First-principles data

BaCa2Sb2 (P-3m1) | DFT (LDA) | directional harmonic mean hole mass ⟨1/mh*⟩⁻¹ 0.510 m₀
Sc2Ga3AlN6 (Cmmm) | DFT-PBEsol | directional harmonic mean hole mass ⟨1/mh*⟩⁻¹ 0.371 m₀ | shear modulus (VRH average) 145.3 GPa | polycrystalline Young's modulus (Hill) 357.0 GPa | Voigt-Reuss-Hill Poisson ratio ν_VRH 0.229 | polycrystalline longitudinal sound velocity 8.501 km/s
Lu2TiO5 (C2/c) | WC (remark: doubtful) | directional harmonic mean hole mass ⟨1/mh*⟩⁻¹ 3.082 m₀
KGaSe2 (I4/mcm) | DFT-PBEsol | directional harmonic mean hole mass ⟨1/mh*⟩⁻¹ 0.737 m₀ | shear modulus (VRH average) 16.07 GPa | polycrystalline Young's modulus (Hill) 39.92 GPa | elastic stiffness coefficient c11 43.55 GPa | elastic stiffness coefficient c12 14.65 GPa
Sr2SnI6 (C2/m) | DFT (LDA) | directional harmonic mean hole mass ⟨1/mh*⟩⁻¹ 1.032 m₀
Cs4Cu3AgPo4 (I-42m) | DFT (r2SCAN) (remark: doubtful) | directional harmonic mean hole mass ⟨1/mh*⟩⁻¹ 0.487 m₀
SrPbAlNbO6 (F-43m) | MS-B86bl (remark: doubtful) | directional harmonic mean hole mass ⟨1/mh*⟩⁻¹ 1.421 m₀
CaHAs (Pnma) | DFT-PBEsol | directional harmonic mean hole mass ⟨1/mh*⟩⁻¹ 0.251 m₀ | shear modulus (VRH average) 25.93 GPa | polycrystalline Young's modulus (Hill) 64.64 GPa | Voigt-Reuss-Hill Poisson ratio ν_VRH 0.247 | polycrystalline longitudinal sound velocity 4.684 km/s
KNaNb2O6 (R3m) | DFT-PBEsol (remark: doubtful) | directional harmonic mean hole mass ⟨1/mh*⟩⁻¹ 1.592 m₀
ZnCd5S4Se2 (Cm) | r²SCAN+D4 | directional harmonic mean hole mass ⟨1/mh*⟩⁻¹ 0.386 m₀
PbZn3Hg2S5Se (Cm) | r²SCAN+rVV10 (remark: doubtful) | directional harmonic mean hole mass ⟨1/mh*⟩⁻¹ 0.637 m₀
Li4NCl (R-3m) | DFT (LDA) (remark: doubtful) | directional harmonic mean hole mass ⟨1/mh*⟩⁻¹ 0.965 m₀
Sc3InO4Cl2Br2 (Fmm2) | rVV10 (remark: doubtful) | directional harmonic mean hole mass ⟨1/mh*⟩⁻¹ 1.645 m₀
K2SrI4 (C2/m) | hybrid DFT (HSE06) (remark: doubtful) | directional harmonic mean hole mass ⟨1/mh*⟩⁻¹ 4.130 m₀
ScAuO2 (R-3m) | mBJ | directional harmonic mean hole mass ⟨1/mh*⟩⁻¹ 0.500 m₀
KRbCdZn2Se4 (Cm) | DFT (r2SCAN) (remark: doubtful) | directional harmonic mean hole mass ⟨1/mh*⟩⁻¹ 0.767 m₀
HfTi3Si2C6 (P3m1) | DFT (r2SCAN) | directional harmonic mean hole mass ⟨1/mh*⟩⁻¹ 1.710 m₀
KZn2BSe3Cl2 (R32) | DFT (r2SCAN) | directional harmonic mean hole mass ⟨1/mh*⟩⁻¹ 0.580 m₀
SrPbWMoO8 (I-4) | mBJ | directional harmonic mean hole mass ⟨1/mh*⟩⁻¹ 2.056 m₀
Au3Al2GaSe6 (C2/m) | rMS-RPBEl (remark: doubtful) | directional harmonic mean hole mass ⟨1/mh*⟩⁻¹ 0.524 m₀
MgSnPAs (I2_12_12_1) | TASK | directional harmonic mean hole mass ⟨1/mh*⟩⁻¹ 0.359 m₀
ZrTiPt2Si2 (P-4m2) | LAK | directional harmonic mean hole mass ⟨1/mh*⟩⁻¹ 0.549 m₀
Cs2Na2OI2 (I4/mmm) | r²SCAN+D3(BJ) (remark: doubtful) | directional harmonic mean hole mass ⟨1/mh*⟩⁻¹ 2.153 m₀
AuCu2VSe4 (P-42m) | r²SCAN+SOC | directional harmonic mean hole mass ⟨1/mh*⟩⁻¹ 0.520 m₀